Computed values

1. SnLaSbO6 (P-31m, trigonal): TM energy of formation -2.3 eV per atom
2. RbKZrCl6 (I-4): LAK energy of formation -2.3 eV per atom